DFT results

formula  symmetry  case  theory  result
TiSi₃O₈  Cmmm  -  PBEsol  ρ_calc 4.243 g/cm^3; mean nearest-neighbour distance 1.794 Å; unit cell dimension a 6.026 Å; unit cell dimension b 6.122 Å; c 5.519 Å; mean distance between the titanium site and the 6 closest atoms 1.920 Å
Au₂Cu₇Sn₃  P3m1  -  PBEsol  ρ_calc 10.41 g/cm^3; mean nearest-neighbour distance 2.536 Å; unit cell dimension a 4.170 Å; c 12.66 Å; mean distance between the gold site and the 14 closest atoms 3.039 Å
Ba₂UCrO₆  P4/mmm  P4/mmm-type order, 33% pairs of dissimilar atoms  PBEsol  ρ_calc 7.608 g/cm^3; mean nearest-neighbour distance 2.188 Å
MgTaCo₄Ga₂  P4/mmm  -  r²SCAN  ρ_calc 9.628 g/cm^3; mean nearest-neighbour distance 2.527 Å; unit cell dimension a 4.163 Å; c 5.776 Å; mean distance between the tantalum site and the 8 closest atoms 2.522 Å
C₄H₂N₂Te₄  P2₁/c  P = 4.5 GPa  rVV10  ρ_calc 5.020 g/cm^3; mean nearest-neighbour distance 1.502 Å; average Te-site bond length (first coordination sphere) 2.104 Å
Sr2FeMoSe6  Fm-3m  -  PBEsol  ρ_calc 5.609 g/cm^3; mean nearest-neighbour distance 2.638 Å; unit cell dimension a 9.825 Å; mean distance between the selenium site and the 2 closest atoms 2.456 Å
TaFeAs  P6̄2m  -  PBEsol  ρ_calc 12.66 g/cm^3; mean nearest-neighbour distance 2.436 Å; unit cell dimension a 6.174 Å; c 3.714 Å; mean distance between the tantalum site and the 15 closest atoms 2.875 Å
CoPtRu2Al4  P4mm  -  PBEsol  ρ_calc 9.018 g/cm^3; mean nearest-neighbour distance 2.528 Å; unit cell dimension a 2.979 Å; c 11.70 Å; mean distance between the ruthenium site and the 8 closest atoms 2.555 Å